Computed values

Formula, Space group, Case, Method, Remark, Formation energy [eV/atom]
LaFeSi3, I4mm, -, r²SCAN, -, -0.5
IrCo4Ni3, C2/m, -, r²SCAN, -, 0.0
SrMnAlIn2, P4/mmm, -, rMS-RPBEl, not the ground state; doubtful, 0.0
V8Ru3Pd, P4/mmm, -, r²SCAN, doubtful, -0.3
Al2PbZrO6, R3, R3 atomic arrangement with 23% mixed pairs, SevenNet-l3i5 (machine-learned potential), -, -2.5
MgZnCu2N, P4/mmm, -, TM, -, 0.4
TaTi3SiC2, Cmcm, -, GGA-PBEsol, -, -0.8
Ni3Au6Sn2Bi, P3m1, -, HSE06, -, 0.1
Cu3InSe6, Cmmm, -, HSE06, doubtful: it includes the strain energy of another functional's geometry, 0.0
BaRh2Sn, R-3m, -, GGA-PBEsol, -, -0.4
PtLi, Pmmn, -, r²SCAN, -, -0.5
MnRu3Ge4, R3, -, HSE06, doubtful: it includes the strain energy of another functional's geometry, -0.3
NiAs-type IrSn, -, -, PET-OMAD-S (machine-learned potential), -, -0.2
Sc3MoHf3N8, R-3m, -, GGA-PBEsol, -, -1.7
Cd2Hg2Se3Te, R3m, -, r²SCAN, doubtful: it includes the strain energy of another functional's geometry, -0.5
FeMgIn3, Pm-3m, -, HSE06, not the ground state; doubtful: it includes the strain energy of another functional's geometry, 0.5